Simulation summary

When rhombohedral LaAuCo2 (R3m, rhombohedral) is calculated with BLYP, the net magnetization is 0.64 μ_B/atom.